DFT-PBEsol predicts that Rh7Zn (Fm-3m) has a volume of 13.5 Å³ per atom.

HSE06+D3 predicts that urea (CH4N2O) (P-421m) (at 6 GPa) has a mean electron mass of 0.77 electron masses.